Crystal; Case; Functional; Remark; Result
SiHF on the Co/Si-terminated (110) surface of CoSi2; -; RPBE//rev-vdW-DF2; the same calculation in rev-vdW-DF2 missed its lab check; formation energy referenced to gas-phase HF, SiH4 and H2 -1.30 eV
Ti(HCl)Cp(NH)Cl2 adsorbed on N/Ti-terminated TiN(100); -; rev-vdW-DF2; "this method missed its lab check; a bond is so stretched that an adsorbate may be little more than its pieces; some starts fell apart, so it may be short-lived"; ΔEf (vs. Ti(s), CH4(g), HCl(g), NH3(g), H2(g)) -0.61 eV
CH2CHCH2 adsorbed on Al/Co-terminated CoAl(110) precovered with 6.6 AlCl per nm²; 0.91 nm² cell; rev-vdW-DF2; "this method missed its lab check on clean surfaces; an adsorbed state may be short-lived"; "formation energy relative to CH4(g) and H2(g) 3.40 eV; weakening of adsorption relative to the clean surface (positive if weaker) 1.44 eV"
SiH3SiH2 on Si-precovered (11.8 nm⁻²), Si-terminated TaSi2(10-12); 1.53 nm² cell; r²SCAN+rVV10//rev-vdW-DF2; the same calculation in rev-vdW-DF2 missed its lab check on clean surfaces; formation energy relative to SiH4(g) and H2(g) -1.10 eV
V_O near the orthorhombic HfO2(100)/amorphous Al2O3 interface; 4.2 Å into the amorphous Al2O3 from interface 1, at a site bonded to 3 Al, Fermi level at the VBM of orthorhombic HfO2, against O2 molecules; HISS; "one site in one model; not checked against measurements"; "formation energy of the +1 charge state 2.71 eV; formation energy of the 0 charge state 7.02 eV"
nitrogen vacancy near the Si3N4/Si(111) interface; 1.2 Å into the amorphous Si3N4 from interface 1, at a site bonded to 3 Si, Fermi level at the VBM of Si, against N2 molecules; r²SCAN; "one site in one model; the defect moves or rebonds away from this site; not checked against measurements"; formation energy of the +1 charge state 2.85 eV
F_i near the a-HfO2/a-In3GaZn2O8 interface; 0.6 Å into the amorphous HfO2 from interface 2, bonded to 1 Hf at charge +1, bonded to 2 Hf at charge -1, Fermi level at the VBM of amorphous In3GaZn2O8, against F2 molecules; r²SCAN; "one site in one model; includes a wider rearrangement of the stack; not converged with the cell's size; not checked against measurements"; "formation energy of the 0 charge state -1.40 eV; formation energy of the -1 charge state -0.99 eV"
V_As near the HfO2/GaAs(001) interface (Ga-terminated GaAs); 4.7 Å into the GaAs from interface 1, the upper cation-terminated (001) face of GaAs against HfO2, at a site bonded to 4 Ga, Fermi level at the VBM of GaAs, against grey As; HISS; "one site in one model; not checked against measurements"; "formation energy of the +3 charge state 3.16 eV; formation energy of the +2 charge state 3.31 eV; formation energy of the +1 charge state 3.25 eV; formation energy of the 0 charge state 4.21 eV"